Calculated properties

Crystal; Symmetry; System; Method; Calculated band-gap energy [eV]
BeBaPH(11-20) surface; P3m1, #156; 6.0 Å film; hybrid DFT (HSE06); 1.81